How well do first-principles methods describe cubic ThP2O7?

### Density
| source | value | notes |
|---|---|---|
| DFT (r2SCAN) | 3.72 g/cm³ | calculated |
| expt. | 4.06 g/cm³ | α, cubic, powder |